{"compound": "Fe3Rh4", "space_group": "#148", "method": "r2SCAN meta-GGA", "rigidity modulus [GPa]": 67, "Young's modulus [GPa]": 183}
{"compound": "Re5B7", "space_group": "#194", "method": "r2SCAN meta-GGA", "V/N [A^3/atom]": 9.8}
{"compound": "KGe3N3", "space_group": "C2/m", "method": "r2SCAN meta-GGA", "density [g/cm3]": 4.25, "cohesive energy [eV atom⁻¹]": 3.90}
{"compound": "Mo2(BO3)F3", "space_group": "#155", "method": "r2SCAN meta-GGA", "maximum atomic magnetic moment μ_max [Bohr magnetons]": 1.67, "magnetisation μ_0M [T]": 0.00, "energy gain of the FM state over the most stable alternative spin configuration [meV per magnetic atom]": -54}